We ran r2SCAN+rVV10 on the reaction Si-O + H2S → Si-SH + H-O of one molecule with one Si-O bond in organosilicate glass (SiCOH) with two methyl groups to three Si (modelled as Si27C18O45H54) (at one 1.63 Å bond picked for a low transition state, with the attacked Si bonded to 3 O and 1 C, and the leaving O to 2 Si at an angle of 140° to the bond, at the transition state) (remark: the glass is a bond-switching model) and found that its Si···O separation of the attacked centre and the leaving atom is 2.04 angstrom, its r(Si_attacked–S_molecule) is 2.32 angstrom, its S(molecule)–H(transferred) distance is 2.20 angstrom and its separation between the departing oxygen and the hydrogen being transferred is 0.98 angstrom.
When the reaction Si-O + H2O → Si-OH + H-O of one molecule with one Si-O bond in amorphous-phase SiO₂ (post-reaction structure for a 1.62 Å scissile bond chosen as representative, where the attacked silicon had 4 O ligands and the leaving oxygen bound 2 Si at 128° to the bond) is calculated with r2SCAN+rVV10 (remark: a learned potential made the glass), the Si···O separation of the attacked centre and the leaving atom is 2.68 angstrom, the r(Si_attacked–O_molecule) is 1.62 angstrom, the O(molecule)–H(transferred) distance is 2.34 angstrom and the separation between the departing oxygen and the hydrogen being transferred is 0.97 angstrom.